Computed values

Compound, Symmetry, Theory, net spin moment [μB per atom]
Ga2As2Te5, "P-3m1, No. 164", rev-vdW-DF2, 0.00
Ta2In3O6, "P6_3/mcm, No. 193", r²SCAN+rVV10, 0.00
Ti2GaCuO6, "C2/m, No. 12", DFT-r2SCAN, 0.00
α-YDS, "P-1, No. 2", DFT-r2SCAN, 0.00
TaZn3, Pm-3m, r²SCAN+rVV10, 0.00
NiLaSb, "F-43m, No. 216", DFT-r2SCAN, 0.00
Be9O6N2, P63/mmc, DFT-r2SCAN, 0.00
1T-silicon ditelluride, -, rev-vdW-DF2, 0.00
KBaPb2Hf2TiTaS12, Pm, DFT-r2SCAN, 0.00
Cd2SbI, "Pna2_1, No. 33", r²SCAN+rVV10, 0.00
Nb2Sc2C3, "P4/mmm, No. 123", DFT-r2SCAN, 0.00
WScMgNaN4, "Pc, No. 7", DFT-r2SCAN, 0.00